DFT results

crystal & system & method & remark & result \\
\hline
gaseous SiCl(NMe3) & name: chloro(trimethylamine)silicon & ωB97M-V//ωB97X-D3(BJ) & not checked against measurements & adiabatic ionisation energy 5.67 eV \\
gaseous SeO2F & name: fluorodioxoselenium & ωB97M-V//ωB97X-D3(BJ) & not checked against measurements & adiabatic ionization energy (rearranged cation) 10.66 eV; EA_vert 4.00 eV; negative-ion vertical detachment energy 4.65 eV \\
gaseous NH2Br & name: bromoamine & r2SCAN-D4//ωB97X-D3(BJ) & not checked against measurements & adiabatic ionisation energy 9.20 eV; adiabatic electron affinity (anion is a weakly bound complex of fragments) 1.68 eV; vertical detachment energy of the anion (weakly bound fragments) 3.67 eV \\
gaseous AsEt2 & name: diethylarsenic & ωB97M-V//ωB97X-D3(BJ) & - & adiabatic ionisation energy 7.35 eV \\
gaseous (CH3)2CHNCHNH & - & ωB97M-V//ωB97X-D3(BJ) & not checked against measurements & adiabatic ionization energy (rearranged cation) 5.78 eV \\
gaseous Ge(allyl)Cl2 & name: (allyl)dichlorogermanium & ωB97M-V//ωB97X-D3(BJ) & not checked against measurements & adiabatic ionisation energy 7.51 eV \\
gaseous NbF4(PH3) & name: tetrafluoro(phosphine)niobium & ωB97M-V//ωB97X-D3(BJ) & not checked against measurements & adiabatic ionisation energy 7.41 eV \\
gaseous c-C5F10 & name: decafluorocyclopentane & r2SCAN-D4//ωB97X-D3(BJ) & - & adiabatic ionisation energy 11.22 eV \\
gaseous CrO2(NH2) & name: amidodioxochromium & ωB97M-V//ωB97X-D3(BJ) & not checked against measurements & adiabatic ionisation energy 9.76 eV \\
gaseous MoMeF4 & name: tetrafluoro(methyl)molybdenum & B2GP-PLYP-D3(BJ)//ωB97X-D3(BJ) & not checked against measurements; a ground state's spin is unsure & adiabatic ionisation energy 9.24 eV \\
gaseous GaMe2(CH2Ph) & name: (benzyl)dimethylgallium & ωB97M-V//ωB97X-D3(BJ) & not checked against measurements & adiabatic ionisation energy 7.40 eV; adiabatic EA 0.16 eV; negative-ion vertical detachment energy 0.90 eV \\
gaseous Zr(CH2Ph)Cl2 & name: (benzyl)dichlorozirconium & ωB97M-V//ωB97X-D3(BJ) & not checked against measurements & adiabatic ionization energy (rearranged cation) 5.86 eV \\